Computed values

According to r²SCAN+rVV10//rev-vdW-DF2, the reaction Ru(dmpd)2* → Ru(dmpd)* + dmpd* on Ru(0001) precovered with 7.5 O per nm² (1.59 nm² cell, dmpd: 2,4-dimethylpentadienyl) (remark: the same calculation in rev-vdW-DF2 missed its lab check on clean surfaces' barriers; the barrier may be far too high, as the path may not begin at the reactant's lowest pose; DFT didn't follow the whole path; the saddle is mainly another motion than the bond's breaking) has an activation barrier from the adsorbed reactant of 0.68 eV. According to RPBE//rev-vdW-DF2, the reaction AlH2(N(CH3)3)* → AlH2* + N(CH3)3* on Pt(111) (remark: a pose with a barely broken bond is lower; the path may rise further; only an estimate, as no saddle converged; further bonds break past the saddle) has an activation barrier from the adsorbed reactant of 0.45 eV. At the RPBE//rev-vdW-DF2 level, the reaction Pt(CH3)3(Cp)* → Pt(CH2)(CH3)2(Cp)* + H* on Si-terminated PtSi(011) (axes b < a < c) precovered with 5.7 Cl per nm² (supercell area of 1.58 nm²) (remark: the surface itself rearranges; the layer rearranges into a higher form than its reference, and a lower one may exist; the reactant is unbound in this method, so this means little) shows an activation barrier from the adsorbed reactant of 3.91 eV. At the optB88-vdW//rev-vdW-DF2 level, Ti(CH3)Cl3* → TiCl3* + CH3* on TiSi2(021) (C49, Si-term., a < c < b) (remark: the same calculation in rev-vdW-DF2 missed its lab check; an adsorbed state has a lower form, perhaps behind a barrier; DFT didn't follow the whole path) shows an activation barrier from the adsorbed reactant of 0.53 eV. According to rev-vdW-DF2, the reaction CoCp2* → Co(Cp)* + (Cp)* on Co/Si-terminated CoSi(100) precovered with 10.2 H per nm² (supercell area of 1.56 nm²) (remark: this method missed its lab check on clean surfaces' barriers; includes a transfer of charge that depends on the cell, and is probably overstated; a lower path may have been missed; DFT didn't follow the whole path) has an activation barrier from the adsorbed reactant of 1.44 eV. According to optB88-vdW//rev-vdW-DF2, Al(N(CH3)2)I* -> Al(N(CH3)2)* + I* on D023-ZrAl3(110), Al terminated (remark: the same calculation in rev-vdW-DF2 missed its lab check) has an activation barrier from the adsorbed reactant of 0.42 eV. According to optB88-vdW//rev-vdW-DF2, the reaction TaCp2N* → TaCp2* + N* on N-terminated ε-TaN(10-11) (remark: the same calculation in rev-vdW-DF2 missed its lab check; an adsorbate's ring lies on the surface, and has nearly left its metal; the saddle has no imaginary mode on a rigid slab; the barrier may be far too high, as the path may not begin at the reactant's lowest pose) has an activation barrier from the adsorbed reactant of 1.58 eV. According to RPBE//rev-vdW-DF2, the surface reaction Ir(hfac)(CO)2* -> Ir(CF3C(O)CC(CF3)O)(CO)2* + H* over the (111) facet of Ir precovered with 4.3 C2H5 per nm² (1.61 nm² cell, hfac: hexafluoroacetylacetonate) (remark: the barrier may be too high, as the path starts above the reactants' lowest state; the reactant is unbound in this method, so this means little) has an activation barrier from the adsorbed reactant of 2.29 eV. According to optB88-vdW//rev-vdW-DF2, Si(CH3)3(OH)* → Si(CH3)2(OH)* + CH3* on W(110) (remark: the same calculation in rev-vdW-DF2 missed its lab check) has an activation barrier from the adsorbed reactant of 0.93 eV and an energy of the transition state relative to the gas-phase reactant of -0.20 eV. According to optB88-vdW//rev-vdW-DF2, the surface reaction CH3CH(CH3)OH_ads → CH3CH(CH2)OH_ads + H_ads on Mo(110) with 4.5 × 10¹⁴ cm⁻² of preadsorbed N(CH3)2 (supercell area of 1.12 nm²) (remark: the same calculation in rev-vdW-DF2 missed its lab check on clean surfaces' barriers; the layer rearranges into a higher form than its reference, and a lower one may exist) has an activation barrier from the adsorbed reactant of 1.07 eV and an energy of the transition state relative to the gas-phase reactant of 0.62 eV. At the RPBE//rev-vdW-DF2 level, the reaction SiH3N(CH3)2* → N(CH3)2* + SiH3* on Si-terminated MnP-type RhSi(011) (axes b < a < c) precovered with 3.8 PF3 per nm² (supercell area of 1.58 nm²) (remark: the layer rearranges into a higher form than its reference, and a lower one may exist; an adsorbed state may be short-lived; it may split as it lands; the barrier may be far too high, as the path may not begin at the reactant's lowest pose; only an estimate, as no saddle converged; the reactant is unbound in this method, so this means little) shows an activation barrier from the adsorbed reactant of 0.38 eV. At the r²SCAN+rVV10//rev-vdW-DF2 level, the elementary step SiH4* → SiH3* + H* on δ-phase Ni2Si(100) in the b < a < c axis setting (Ni termination) with Si pre-adsorbed at 13.4 per nm² (supercell area of 1.05 nm²) (remark: the same calculation in rev-vdW-DF2 missed its lab check on clean surfaces' barriers; the surface itself rearranges) shows an activation barrier from the adsorbed reactant of 0.43 eV, a reverse activation barrier from the separately adsorbed products of 2.26 eV and an energy of the transition state relative to the gas-phase reactant of 0.14 eV. According to RPBE//rev-vdW-DF2, Rh(CH2CHCH2)(CO)2* dissociation to Rh(CH2CHCH2)(CO)* + CO* on Rh-precovered RhAl(110) (Al/Rh termination, 15.8 Rh adatoms nm⁻²) (supercell area of 1.01 nm²) (remark: it may split as it lands) has an activation barrier from the adsorbed reactant of 0.04 eV. According to rev-vdW-DF2, the surface reaction Ru(CH3)Cl(CO)3_ads → RuCl(CO)3_ads + CH3_ads at the Al/Ru-terminated (110) surface of RuAl (remark: this method missed its lab check) has an activation barrier from the adsorbed reactant of 1.13 eV. According to rev-vdW-DF2, the reaction SiCl4* → SiCl3* + Cl* on Si-terminated tetragonal WSi2(112) precovered with 8.0 Cl per nm² (1.24 nm² cell) (remark: this method missed its lab check on clean surfaces' barriers; the surface itself rearranges; the layer has a lower arrangement that the search missed; the barrier may be too high, as the path starts above the reactants' lowest state; the layer rearranges into a higher form than its reference, and a lower one may exist; may include a further rebuilding of the surface) has an activation barrier from the adsorbed reactant of 2.90 eV. According to optB88-vdW//rev-vdW-DF2, the reaction CF* → C* + F* on Rh(100) (remark: the same calculation in rev-vdW-DF2 missed its lab check) has an activation barrier from the adsorbed reactant of 0.96 eV. At the r²SCAN+rVV10//rev-vdW-DF2 level, SiI3CH2CHCH2(ads) → CH2CHCH2(ads) + SiI3(ads) on NiSi(010) (Ni–Si termination, axis order b < a < c) (remark: the same calculation in rev-vdW-DF2 missed its lab check; only an estimate, as no saddle converged) shows an activation barrier from the adsorbed reactant of 0.77 eV and an energy of the transition state relative to the gas-phase reactant of -1.96 eV. According to r²SCAN+rVV10//rev-vdW-DF2, the reaction SiH2N(C(CH3)(NCH3))(CH3)* → SiHN(C(CH3)(NCH3))(CH3)* + H* on Co/Si-terminated CoSi2(110) (remark: the same calculation in rev-vdW-DF2 missed its lab check) has an activation barrier from the adsorbed reactant of 0.09 eV. At the RPBE//rev-vdW-DF2 level, the reaction AlCl3* → AlCl2* + Cl* on Al/Sc-terminated Al3Sc(111) precovered with 2.5 (MeCp) per nm² (supercell area of 2.03 nm²) (remark: the surface itself rearranges; the layer rearranges into a higher form than its reference, and a lower one may exist; an adsorbed state may be short-lived; it may split as it lands; the saddle has no imaginary mode on a rigid slab; may include a further rebuilding of the surface; the reactant is unbound in this method, so this means little) shows an activation barrier from the adsorbed reactant of 0.11 eV. At the optB88-vdW//rev-vdW-DF2 level, surface decomposition of CH3CHCHC(CH3)O* to CH3CCHC(CH3)O* + H* on the Al termination of NiAl(100) (remark: the same calculation in rev-vdW-DF2 missed its lab check) shows an activation barrier from the adsorbed reactant of 1.20 eV and an energy of the transition state relative to the gas-phase reactant of -2.25 eV. According to rev-vdW-DF2, the reaction Cu(P(CH3)3)(acac)* → Cu(P(CH3)3)* + acac* on Al-terminated θ-CuAl2(001) precovered with 1.6 acac per nm² (1.83 nm² cell, acac: acetylacetonate) (remark: this method missed its lab check on clean surfaces' barriers; the surface itself rearranges; an adsorbed state may be short-lived; it may split as it lands; the layer rearranges into a higher form than its reference, and a lower one may exist; only an estimate, as no saddle converged) has an activation barrier from the adsorbed reactant of 0.21 eV. At the optB88-vdW//rev-vdW-DF2 level, the surface reaction Hf(HF)(NH)F_ads → Hf(NH)F_ads + HF_ads at the Hf/N-terminated (100) surface of HfN (remark: the same calculation in rev-vdW-DF2 missed its lab check; freeing the products takes more than this barrier; a reactant or product has no intact minimum) shows an activation barrier from the adsorbed reactant of 0.28 eV. At the optB88-vdW//rev-vdW-DF2 level, the Mo3Si(110) surface reaction MoO2* → MoO* + O* (Si-terminated slab, 14.8 at./nm² of preadsorbed Si) (supercell area of 1.35 nm²) (remark: the same calculation in rev-vdW-DF2 missed its lab check on clean surfaces' barriers; the surface itself rearranges; a ligand has nearly left the adsorbed molecule; the layer has a lower arrangement that the search missed; the saddle has no imaginary mode on a rigid slab; a lower path, on which other bonds change too, may exist; the barrier may be too low, as DFT didn't follow the whole path) shows an activation barrier from the adsorbed reactant of 0.36 eV. According to optB88-vdW//rev-vdW-DF2, the reaction Mo(NH)(CO)4* → Mo(NH)(CO)3* + CO* on Mo/N-terminated β-Mo2N(001) (remark: the same calculation in rev-vdW-DF2 missed its lab check; an earlier saddle may be higher) has an activation barrier from the adsorbed reactant of 0.13 eV.